DFT-r2SCAN gives ordered KNa$_{0.5}$Li$_{0.5}$S (P$\bar{4}$m2, no. 115) a ΔE$_{f}$ of -1.34 eV atom⁻¹.